## RuGdO₄ (001) (P2₁/c), slab thickness = 3.6 Å
HSE06 results
remark: not the ground state
computed electronic band gap: 1.54 eV

## Au₆Ca₂Sb (P3̄m1)
SevenNet-l3i5 (machine-learned potential) results
remark: without LO-TO splitting
top zone-centre optical mode: 153 cm^-1

## AlTi₄CN₂ (P6₃/mmc), phosphorus replacing nitrogen, x_P = 25%
r²SCAN results
unit cell dimension a: 3.057 angstrom
lattice parameter c: 24.09 angstrom
mean distance between the dopant and its 6 nearest neighbours: 2.433 angstrom
volumetric strain based on volume per atom: 6.401 %

## Ga₄N₂PAs (Cm), neutral nitrogen on the phosphorus site, 32 atoms per supercell
optPBE-vdW results
DOS within ~0.4 eV of E_F: 0.090 states/eV per atom

## Al₃B₂As₅ (Cm), neutral arsenic vacancy defect (next to 1 B), 30 atoms per supercell
LDA results
remark: doubtful
net spin magnetization integrated over the cell: 0.325 μ_B
maximum atom-resolved spin moment: 0.027 μ_B

## Au₂Cd₂TiZr₃ (P2₁/m)
PET-OMat-S (machine-learned potential) results
transverse acoustic velocity v_T in polycrystalline form: 1.996 km s⁻¹
Debye temperature from elastic constants: 243.6 K

## h-barium titanium oxide, selenium replacing oxygen (site 1 of 2), 1 in every 18 substituted
optB88-vdW results
remark: doubtful: it includes the strain energy of another functional's geometry
substitutional energy: 4.96 eV

## thortveitite (scandium disilicate) (C2/m), potassium replacing scandium, 1 in every 6 substituted
HSE06 results
computed maximum gap around the Fermi energy: 5.359 eV
computed occupied-unoccupied gap: 0.611 eV
net spin magnetization integrated over the cell: 2 μ_B
maximum atom-resolved spin moment: 0.309 μ_B

## GaInPd₂Ti₂ (P6̄m2), neutral gallium vacancy defect, 36 atoms per supercell
PBEsol results
DOS within ~0.4 eV of E_F: 0.735 states/eV per atom

## Y₂La₃ (R3̄m)
PBEsol results
bulk elastic modulus: 33 GPa

## GaCsSe₂ (C2), arsenic replacing selenium (6-fold site), 1 in every 16 substituted
r²SCAN results
computed maximum gap around the Fermi energy: 1.772 eV
computed occupied-unoccupied gap: 1.076 eV

## AuPdV₂S₄ (P3̄m1)
LDA results
DOS within ~0.4 eV of E_F: 0.439 states/eV per atom

## MoTiC (R3m)
HSE06 results
computed electronic band gap: 0.00 eV

## CuAuSi (110) (F4̄3m), slab thickness = 8.1 Å
r2SCAN+rVV10+SOC results
E_surf: 1.18 J/m2

## Zn₅MgO₆ (Pm), silver replacing zinc (site 3 of 5), 1 in every 10 substituted
PBEsol results
net spin magnetization integrated over the cell: 1 μ_B
maximum atom-resolved spin moment: 0.289 μ_B

## Sc₂Sr₂O₅ (010) (C2/m), slab thickness = 6.2 Å
BLYP results
remark: doubtful: it includes the strain energy of another functional's geometry
E_surf: 0.92 J/m2

## TaK₃SeTe₃ (R3m), neutral tantalum vacancy defect, 32 atoms per supercell
r2SCAN0 results
computed maximum gap around the Fermi energy: 1.838 eV
computed occupied-unoccupied gap: 1.838 eV
net spin magnetization integrated over the cell: 1 μ_B
maximum atom-resolved spin moment: 0.149 μ_B

## InSc₂Mg (C2/m)
WC results
DOS within ~0.4 eV of E_F: 0.894 states/eV per atom

## L12 Rh₃Ta, tungsten replacing rhodium, 1 in every 24 substituted
LDA results
remark: doubtful: it includes the strain energy of another functional's geometry
substitutional energy: 1.25 eV

## Ti₂ZrSiO₈ (Cmmm)
HSE06 results
computed maximum gap around the Fermi energy: 3.438 eV
computed occupied-unoccupied gap: 3.438 eV

## Mg₂BaGe₂ (100) (I4/mmm), slab thickness = 4.6 Å
LDA results
DOS within ~0.2 eV of E_F: 0.263 states/eV per atom

## Zr5Ge3N (P63/mcm), C substituting for N, 1 in 4
PET-OMat-S (machine-learned potential) results
substitutional energy: 1.62 eV

## Co₃Hf₂Ge (P6₃/mmc)
HSE06 results
computed electronic band gap: 0.00 eV

## AlCoTi (010) (Cmcm), slab thickness = 10.4 Å
HSE06 results
remark: doubtful: it includes the strain energy of another functional's geometry
E_surf: 1.75 J/m2

## CdGeTeO6 (P312), neutral O vacancy, 27-atom cell, from the pure elements
HSE06 results
formation enthalpy: 2.71 eV

## IrFeTi₂ (110) (Fm3̄m), slab thickness = 4.3 Å
LDA results
DOS within ~0.2 eV of E_F: 0.855 states/eV per atom
maximum atom-resolved spin moment: 0.001 μ_B

## Sc3SiSe2 (C2/c), (010) surface, 11.4 Å film
r2SCAN+SOC results
work function φ: 3.75 eV

## Sn₃Pd₂Mg₈ (100) (Cmmm), slab thickness = 8.7 Å
r²SCAN results
E_surf: 0.54 J/m2

## InCoTiHf (P4mm)
PBEsol results
E_form: -0.26 eV/atom

## SnY₅Se₄ (I4/m)
SevenNet-0 (machine-learned potential) results
V/N: 25.6 A^3/atom

## Mg4Au2Ag3 (P-3m1), neutral Mg-on-Ag antisite (8-fold site), 36-atom cell
r²SCAN results
DOS within ~0.4 eV of E_F: 0.257 states/eV per atom

## PdPtSc₂ (110) (Fm3̄m), slab thickness = 6.9 Å
r2SCAN+SOC results
DOS within ~0.2 eV of E_F: 0.710 states/eV per atom